With PBEsol, we obtain for MnIrCoAl intermetallic (space group No. 129) (+0.8% [001] uniaxial strain) a mean transverse normal strain of -0.289 %. With HSE06, we obtain for Sr2RuFeO6 (strontium ruthenium iron oxide) (space group No. 12) (+1% [100] uniaxial strain) a mean transverse normal strain of -0.259 %. Calculations on Mo2Ga2C (molybdenum gallium carbide) (space group No. 194) (+0.8% [0001] uniaxial strain) with r2SCAN yield a mean transverse normal strain of -0.279 %. Calculations on Y4Zn3Ga intermetallic (space group No. 166) (+2.4% [1-100] uniaxial strain) with r2SCAN yield a mean transverse normal strain of -0.548 %.